Calculated properties

According to vdW-DF2, TiReFe4 (F-43m) (on the lattice of TiMnFe4) has a net magnetic moment of 0.94 μB per atom.